Ni-Cu-Ag-In compound NiCu4Ag2In2 in C2/m, using the AuCu4Ag2In2 cell parameters / vdW-DF-C09 / electronic density of states near the Fermi level (within about 0.2 eV) 0.398 states/eV per atom
MnCr2SnSe6 (manganese chromium tin selenide) in R3, using the MnCr2GeSe6 cell parameters / DFT (PBEsol) / net magnetization 0.90 μB per atom
MoAgCl6 (molybdenum silver chloride) in R-3, +2% uniaxial deformation along [1-100], cell otherwise fixed / HSE06 hybrid DFT / net magnetization 0.12 μB per atom
Ca2Ni3CuGaSi in P3m1 / HSE06 hybrid DFT / volume per atom 17.7 A^3/atom
Rb2Ag2ZrSe4 in C222 / HSE06 hybrid DFT / mass density 4.712 g/cm³ / ⟨d_NN⟩ 2.819 Å / a 6.306 Å / lattice constant b 14.12 Å / lattice parameter c 6.284 Å / mean Zr-site bond distance (CN = 4) 2.540 Å
CaCrCl6 (calcium chromium chloride) in R-3 / r2SCAN meta-GGA / electronic density of states near the Fermi level (within about 0.2 eV) 0.544 states/eV per atom / near-E_F spin polarization 98.48 % / Voigt–Reuss–Hill shear modulus 13.11 GPa / modulus of elasticity (Hill average) 33.78 GPa / C11 43.84 GPa / C12 14.51 GPa
C6H6IP in P21/m / r2SCAN+D3(BJ) / volume per atom 13.4 A^3/atom
Ni2AgS4 (nickel silver sulfide) in P2/m / DFT (PBEsol) / electronic density of states near the Fermi level (within about 0.4 eV) 0.402 states/eV per atom
Zr-Pt-Ni-Pd compound Zr4Pt2NiPd in Pm, (001) plane strained biaxially by +1.6% / r2SCAN meta-GGA / a 5.479 Å / lattice constant b 4.374 Å / lattice parameter c 6.226 Å / mass density 10.24 g/cm³ / ⟨d_NN⟩ 2.751 Å / smallest first-neighbour distance of platinum 2.744 Å
Au8Ag3 in C2/m, -3% biaxial strain in the (001) plane / DFT (PBEsol) / volume per atom 16.7 A^3/atom
IrCoNi2Si8 (iridium cobalt nickel silicide) in R-3m, at a pressure of 6 GPa / PBEsol+DMFT / calculated bandgap energy 0.00 eV
Sr-Mg-Ag-Ga compound Sr2MgAg4Ga3 in P-4m2 / r2SCAN meta-GGA / power reflection coefficient at 589 nm 71.02 % / refractive index at a wavelength of 589 nm 1.392 / imaginary part of the refractive index at 589 nm 3.673 / refractive index at a wavelength of 193 nm 0.972 / imaginary part of the refractive index at 193 nm 1.652